First-principles data

crystal, functional, remark, Ec − EF at the interface [eV], EF − Ev at the interface [eV]
P63/mmc V2AlC(0001) on Fm-3m AgCl(111), r2SCAN+rVV10 with HSE06 band edges, this method failed a lab check: a barrier's change between two metals on one substrate, 0.24, 2.12